| formula | space group | system | method | remark | result |
|---|---|---|---|---|---|
| gaseous InH(OEt)⁺ | - | singlet, cation of: ethoxohydridoindium | ωB97X-D3(BJ) | - | indium–hydrogen distance (centre to ligand) 1.642 Å; distance between the indium and oxygen atoms 1.887 Å; H–In–O valence angle 173 ° |
| 6.25% Ce-substituted polar orthorhombic HfO<sub>2</sub> (Pca21) with layer-by-layer dopant filling of adjacent cation planes normal to b | - | supercell of Hf<sub>30</sub>Ce<sub>2</sub>O<sub>64</sub>, σ<sub>ij</sub> = 0 for all components | r2SCAN+rVV10 | - | theoretical density 10.285 g cm⁻³; effective frequency of the polar lattice vibrations 303 cm⁻¹ |
| L11 PtCu | - | - | r2SCAN+SOC | not checked against measurements | Fermi surface area (both spin channels included) 34.2 Å⁻²; Fermi velocity averaged over the Fermi surface 7.78 ×10⁵ m/s; DOS at E<sub>F</sub> 0.383 states/(eV atom) |
| hydroxylated (-111) face of monoclinic-phase HfO<sub>2</sub> bearing 2.3 terminal and 2.3 bridging OH groups per square nanometer | - | C atom (in C6H17HfN2; bonded to 2 H, N and C; one of 2 alike) of the adsorbed product of the step O-Hf(NEtMe)3* → O-HfH(NEtMe)2* + MeN=CHMe (earlier: Hf(NEtMe)4 binds at O-H and loses NEtMe as HNEtMe), 0.76 nm⁻² coverage | HSE06 ΔSCF on r2SCAN+rVV10 geometries | not checked against measurements; the product may have lower forms | carbon 1s core-electron binding energy shift (ΔCEBE) from C bonded to 2 H, N and C in gaseous tetrakis(ethylmethylamino)hafnium -0.17 eV |
| non-crystalline Ga<sub>2</sub>O<sub>3</sub> | - | Ga atom (bonded to 4 O; 3.44 Å from the defect) at an O vacancy holding one H (charge -1; as H on metal; the missing O was bonded to 3 Ga; nearest metals Ga at 1.6 Å, Ga at 1.9 Å, Ga at 2.4 Å, Ga at 3.2 Å and Ga at 3.5 Å) | r²SCAN | not checked against measurements; a learned potential made the glass; metals trap two of the electrons, and in HSE06 such forms are almost never as stable as charge +1; without the cell's charged background, about 0.2 eV higher per unit of positive charge; with the core hole its sign may differ | Ga 1s binding energy shift in the initial-state approximation, relative to the Ga mean in the pristine film 0.12 eV; defect-induced initial-state shift in the Ga 1s binding energy of the same atom 0.08 eV |
| WCp2H2 adsorbed on bare Cu(111) | - | coverage 1.14 per nm², intact | vdW-DF2 | the same calculation in r2SCAN+rVV10 missed its lab check | E<sub>ad</sub> (negative values indicate attraction to the surface) -0.75 eV |
| rhodium silicide (RhSi) | Pnma | B<sub>i</sub>, lowest-energy site, B coordinated by 4 Si and 5 Rh | r²SCAN | - | minimum B-Si distance 2.13 Å; minimum B-Rh distance 2.15 Å; distance between the B atom and the closest Si site of the perfect lattice 2.01 Å |
| transfer of one Cl atom from adsorbed cyclo[CH(SiCl<sub>2</sub>)CHCHCHCH] to the surface, giving cyclo[CH(SiCl)CHCHCHCH]*, on the silicon-terminated (10-12) facet of NbSi<sub>2</sub> | - | - | harmonic transition-state theory on r2SCAN+rVV10//rev-vdW-DF2 | the same calculation in rev-vdW-DF2 missed its lab check on barriers | decadic logarithm of the forward rate coefficient in s⁻¹ at 200 °C 11.2; decadic logarithm of the forward rate coefficient in s⁻¹ at 300 °C 11.5; decadic logarithm of the forward rate coefficient in s⁻¹ at 400 °C 11.7; log10 of the backward rate constant in site⁻¹ s⁻¹ at 300 °C and unit coverages 8.8 |
| Ru(0001) with one hcp-bound O atom per four top-layer Ru atoms (2×2 periodicity) | - | C atom (in C8H10O2Ru; bonded to 3 C and Ru; one of 2 alike) of the adsorbed product of the step Ru(dmbd)(CO)3 → Ru(dmbd)(CO)2* + CO* (dmbd = 2,3-dimethylbutadiene), 0.99 nm⁻² coverage | r2SCAN+rVV10 | the product may have lower forms | d<sub>min</sub>(C–C) 1.42 Å; d<sub>max</sub>(C–C) 1.50 Å; bond distance R(C–Ru) 2.21 Å; Δz above the uppermost heavy atom of the adsorbate-free surface 3.3 Å |
| a parallel bilayer of H-MoTe2 in AbA BcB stacking | - | at -4% biaxial strain, sites lettered from the bottom, anions in capitals | LDA | not checked against measurements | VB edge position relative to E<sub>vac</sub> on the upper side -4.684 eV; vacuum-aligned CBM (top-side vacuum reference) -4.148 eV |
| Sn single atom on freestanding 1H-MoS<sub>2</sub> (monolayer) with a 21.8° tilt grain boundary of 5-7 dislocation cores and Mo-Mo bonds | - | - | rev-vdW-DF2 on r2SCAN+rVV10 geometries | the same calculation in r2SCAN+rVV10 missed its lab check | E<sub>bind</sub> at the most favourable binding site, free-atom reference, positive when bound 3.40 eV; penetration transition-state energy vs. free atom -0.46 eV; energy of the lowest-energy site referenced to the adatom on the pristine sheet -2.19 eV; energy difference between the penetration transition state and an adatom on the pristine sheet, positive if the transition state is higher 0.75 eV |
| tetragonal tin monoxide | - | B<sub>Sn</sub>, atoms exchanged with reservoirs of the pure elements | HSE06 | an unsure finite-size correction; not checked against measurements | E<sub>form</sub> (E<sub>F</sub> at midgap) -0.85 eV; lowest-formation-energy charge state at midgap 1 e; E<sub>f</sub>(q = +1, E<sub>F</sub> = E<sub>VBM</sub>) -1.02 eV |
| reaction Hf(N(CH3)2)2(NH2)* → Hf(HN(CH3)2)(N(CH3)2)(NH)* on Hf/N-terminated HfN(100) | - | - | rev-vdW-DF2 | this method missed its lab check; the program warned about an electronic state | barrier height from the adsorbed reactant to the transition state 1.14 eV |
| free-standing h-BN monolayer with one B vacancy and one Ir adatom, at 4% biaxial tensile strain | - | - | HSE06+rVV10 on r2SCAN+rVV10 geometries | the same calculation in r2SCAN+rVV10 missed its lab check | E<sub>bind</sub> at the most favourable binding site, free-atom reference, positive when bound 9.58 eV; penetration transition-state energy vs. free atom -8.41 eV; energy of the lowest-energy site referenced to the adatom on the pristine sheet -8.29 eV; energy difference between the penetration transition state and an adatom on the pristine sheet, positive if the transition state is higher -7.12 eV |
| calcium-doped HfO<sub>2</sub> in the polar Pca2_1 phase, Ca on 3.12% of cation sites with compensating V_O on 1.56% of O sites | - | (001) epitaxial film, biaxial strain of 0%, alloy modelled by one Hf<sub>31</sub>CaO<sub>63</sub> SQS, spatially uniform switching by oxygen transit through the metal planes, via Pbcm | GGA-PBEsol | the same calculation in r2SCAN+rVV10 missed its lab check; real films switch at far lower fields | intrinsic coercive field for forward switching, from the steepest slope of the energy path 18.7 MV/cm; E<sub>c</sub> (intrinsic, max. path slope, backward) 18.7 MV/cm |
| Cu(111) (clean) vs. a-SiO<sub>2</sub> (4.1 OH nm⁻²) | - | initial uptake of HfI4 after the inhibitor bis(dimethylamino)dimethylsilane (100 Pa; a layer with a one-molecule gap in each cell wherever it stays), P<sub>prec</sub> = 10 Pa | transition-state theory on r2SCAN+rVV10 (no better than guessing on published processes) | this method missed its lab check on sticking probabilities; first steps on ideal surfaces, not a film's selectivity; one patch of a glass that a learned potential made; the reference surface relaxed to a lower form; the slab has a lower form; this approach missed its lab check on selectivity; uptake on Cu(111) may be too high; uptake on SiO2 may be too high | lg of the substrate-to-substrate uptake rate ratio, Cu(111) divided by SiO<sub>2</sub>, T = 150 °C 2.1; lg of the substrate-to-substrate uptake rate ratio, Cu(111) divided by SiO<sub>2</sub>, T = 250 °C 2.8; lg of the substrate-to-substrate uptake rate ratio, Cu(111) divided by SiO<sub>2</sub>, T = 350 °C 3.1 |
| α-cristobalite SiO<sub>2</sub>(101) with 4.9 Q3 silanols (single Si-OH) per nm² | - | reaction O-Hf(C5H5)(NMe2)(OH)* + H2O → O-Hf(C5H5)(OH)2* + HNMe2 (co-reactant's ligand exchange; following O-H* + HfCp(NMe2)3 → O-Hf(C5H5)(NMe2)2* + HNMe2 and then O-Hf(C5H5)(NMe2)2* + H2O → O-Hf(C5H5)(NMe2)(OH)* + HNMe2; the grafted Hf is bonded to one O of the surface), surface cell area 1.63 nm² | ωB97M-V//r2SCAN+rVV10 | not checked against measurements | adsorption energy before reaction, E(adsorbed) − E(separated) -0.66 eV; ΔE<sub>rxn</sub> from the separated reactants to the separated products -0.55 eV; reaction energy from separated reactants to adsorbed products, before desorption -1.39 eV; energy cost of desorbing the gaseous product from the surface 0.84 eV |
| AlCl3 adsorption complex on an isolated two-dimensional WS2 single layer | - | coverage 0.72 per nm², intact | ωB97M-V//r2SCAN+rVV10 | not checked against measurements; counts from the monomer, though the vapour can be largely dimers | E<sub>ad</sub> (negative values indicate attraction to the surface) -0.78 eV |
| niobium (Nb) | Im-3m | freestanding nanowire (growth direction [110], diameter 1.34 nm), 36 atoms per unit cell, T = 300 K, transport along the wire axis | PBEsol + non-self-consistent spin-orbit coupling on rescaled r2SCAN geometries | not checked against measurements; functionals differ widely on its moments; the k-mesh may miscount a channel | G<sub>ball</sub> 10.5 G₀; conductance per unit cross-section in the ballistic limit 0.590 ×10¹⁵ S/m²; ballistic conductance per unit area relative to bulk 0.309; (σ/τ)/(σ/τ)_bulk at equal constant τ 0.109 |
| interstitial N<sub>2</sub> molecule in a-InGaZnO of composition In:Ga:Zn = 3:2:1 | - | E<sub>F</sub> = E<sub>C</sub>, N<sub>2</sub> gas reference, site bordering a void, molecular N<sub>2</sub> for q = 0, one N without metal bonds, the other with N–In bond length 2.49 Å | DD-PBE0 | a learned potential made the glass; not checked against measurements; without dispersion; one site in one model | E<sub>f</sub> (q = 0) 1.93 eV |
| EI fragmentation GeO + e⁻ → O⁺ + Ge + 2e⁻ in the gas phase | - | - | B2GP-PLYP-D3(BJ)//ωB97X-D3(BJ) | not checked against measurements; an atom's spin-orbit lowering may be too small | thermodynamic threshold energy at 0 K 20.44 eV |
| gas-phase EI fragmentation ZrOI + e⁻ → [ZrI]⁺ + O + 2e⁻ | - | - | ωB97M-V//ωB97X-D3(BJ) | not checked against measurements | thermodynamic threshold energy at 0 K 14.24 eV |
| the gas-phase insertion AlCl3 + SiCl2 → Al(SiCl3)Cl2 | - | - | PBE0-D3(BJ)//ωB97X-D3(BJ) | - | enthalpy of reaction at 298 K -104.4 kJ mol⁻¹ |
| amorphous InGaZnO4 of low density (5.53 g/cm³) | - | O atom (bonded to 1 In and 2 Ga; 2.87 Å from the defect) at an O vacancy holding one H (charge +1; as H on metal; the missing O was bonded to 4 In; nearest metals In at 2.2 Å, In at 2.3 Å, In at 2.5 Å, In at 2.5 Å and Ga at 3.5 Å) | r²SCAN | such values missed their lab check; a learned potential made the glass | ¹⁷O quadrupolar coupling constant C_Q 6.28 MHz; asymmetry parameter of the nuclear quadrupole interaction 0.03 |
| perovskite SrTiO3 with 1 Zn for Ti and 1 O vacancy in 8 formula units | - | lowest arrangement found, stress-free, space group P1, pseudocubic axes a ≤ b ≤ c, single domain at 0 K and fixed strain | r2SCAN+rVV10 with PBEsol's Born charges and ε∞ | this method missed its lab check; a very soft mode makes the permittivity uncertain along one axis; functionals disagree over twofold along one direction; the cell is polar, so this may be a frozen ferroelectric's response; its symmetry isn't settled; omits the quantum motion that keeps real SrTiO3 non-polar | mean static dielectric constant ε<sub>0</sub> 406; static dielectric constant ε<sub>0</sub> in the a direction 186; static permittivity ε<sub>b</sub> 198; static dielectric tensor component ε<sub>cc</sub> 830 |
| clean W(110) | - | reaction AlMe2(OiPr) → AlC4H10O* + CH3* (AlMe2(OiPr) = isopropoxodimethylaluminium) at a full inhibitor layer of (dimethylamino)trimethylsilane (bound by SiMe3(NMe2) → SiC5H14N* + ½ H2; 2.0 per nm²), less one molecule per cell,, 1.48 nm² surface unit cell | r2SCAN+rVV10 | not checked against measurements | ΔE<sub>rxn</sub> (separated reactants → adsorbed products) -3.05 eV |
| a-TiO<sub>2</sub> (4.1 OH/nm²) | - | reaction O-H* + Hf(NMe2)4 → O-Hf(NMe2)3* + HNMe2 (Hf(NMe2)4 = tetrakis(dimethylamido)hafnium) at a full inhibitor layer of pyridine (bound by pyridine + H* → C5H6N*; 1.4 per nm²), lateral cell area 1.46 nm², under 10 Pa of gas | transition-state theory on HSE06-D3(BJ)//r2SCAN+rVV10 | not checked against measurements; from a constrained structure, not a true saddle; includes a rearrangement of the surface; one patch of a glass that a learned potential made; the reference layer relaxed to a lower form; with estimated vibrations | log10(net TOF / s⁻¹) at 150 °C, without competing reactions 4.1; log10(net TOF / s⁻¹) at 250 °C, without competing reactions 4.1; log10(net TOF / s⁻¹) at 350 °C, without competing reactions 3.7 |
| bare monoclinic ZrO2(001) | - | surface Zr atom (bonded to 6 O; 1.1 Å below the surface's top heavy atom; one of 4 alike) | PBEsol ΔSCF on r2SCAN+rVV10 geometries | its lab check passed, but had no case like this; the surface is metastable, as it has a lower form; its calibration, in a metal, may not carry over; less sure for a transition metal in a compound | Zr 3d5/2 core ionization energy (vacuum-level reference, calibrated using one measured peak) 186.78 eV |
| nickel monosilicide (NiSi) | Pnma | bound P–vacancy pair, with the vacancy on the Si site, | r²SCAN | not checked against measurements | log₁₀(N<sub>vac</sub>/N<sub>host</sub>) for a trapped P fraction of 0.5 at T = 100 °C -58.5; log₁₀(N<sub>vac</sub>/N<sub>host</sub>) for a trapped P fraction of 0.5 at T = 400 °C -32.6; log₁₀(N<sub>vac</sub>/N<sub>host</sub>) for a trapped P fraction of 0.5 at T = 800 °C -20.6 |
| exchange reaction TaBr<sub>5</sub>(g) + Al(CH<sub>3</sub>)<sub>2</sub>Cl(g) → TaBr<sub>4</sub>Cl(g) + Al(CH<sub>3</sub>)<sub>2</sub>Br(g) | - | - | ωB97X-D3(BJ) | - | d(Ta–Cl) of the new bond in the first product 2.31 Å; Mayer bond index for the Ta-Cl bond formed in the first product 1.17; q<sub>Hirshfeld</sub>(Ta) in product 1 0.50 e; distance between the newly bonded Al and Br atoms in the second product 2.27 Å; Mayer bond order of the new Al-Br bond in the second product 1.12; Hirshfeld charge on Al in the second product 0.55 e |
| hydroxylated α-Al2O3(0001), with 15.3 bridging OH per nm² | - | band of the O-H stretch of hydrogen-bonded OH bonded to two Al (2 modes per cell) at the reacting site before the step O-H* + HfCl4 → O-HfCl3* + HCl, 1.4 nm² cell | rev-vdW-DF2 | such values missed their lab check in r2SCAN+rVV10 | intensity-weighted average harmonic wavenumber 3428 cm⁻¹ |
| 4H-SiC | P63mc | C on Si's site next to interstitial C, 4H polytype, charge -1, Cs symmetry, local vibrational mode: the 2nd highest of 2 | PBEsol at r2SCAN's lattice | - | harmonic frequency ω 1105 cm⁻¹ |